Task: estimate the r²SCAN result for uranium tantalum nitride (UTaN2) (space group Pnma).
Answer: DOS(EF) 0.43 per eV per atom